With DFT-PBE, we obtain for CsCr2OF5 in I41md a net magnetization of 0.00 μ_B/atom.
With DFT-r2SCAN, we obtain for cubic Ta2MoRh in #225 a net magnetization of 0.00 μ_B/atom.